{"compound": "m-HfO2", "system": "Y-W pair (Y_Hf–W_Hf), most stable configuration of each charge state", "method": "r2SCAN meta-GGA", "remark": "the supercell may bias an open shell's anisotropy; not checked against measurements", "minimum principal component of the elastic dipole tensor for q = 0 (positive = expansive) [eV]": 2.3, "P_2 (q = 0), elastic dipole tensor eigenvalue with P_1 ≤ P_2 ≤ P_3 (positive for expansion) [eV]": 3.7, "elastic dipole tensor, max. principal value (q = 0, > 0 for expansion) [eV]": 3.8}
{"compound": "4H-SiC", "system": "vanadium-for-Si substitution complexed with a Si antisite on the C site, most stable configuration of each charge state", "method": "HSE06 hybrid DFT", "remark": "not checked against measurements", "lowest principal value of the elastic dipole tensor for q = +1, E_F = E_VBM (positive = expansive) [eV]": 7.2, "intermediate principal component of the defect elastic dipole in charge state +1, Fermi energy at the valence-band maximum, positive for a defect that expands the host [eV]": 28.5, "highest principal component of the elastic dipole tensor, P_max (charge state +1, Fermi level at the valence band maximum, positive for expansion of the host) [eV]": 28.5}
{"compound": "α-GaN", "system": "F-Cd pair (F_i–Cd_Ga), most stable configuration of each charge state", "method": "DD-r²SCAN", "remark": "not checked against measurements", "lowest principal value of the elastic dipole tensor for q = -1, E_F = E_VBM (positive = expansive) [eV]": 19.6, "intermediate principal component of the defect elastic dipole in charge state -1, Fermi energy at the valence-band maximum, positive for a defect that expands the host [eV]": 20.2, "highest principal component of the elastic dipole tensor, P_max (charge state -1, Fermi level at the valence band maximum, positive for expansion of the host) [eV]": 23.7}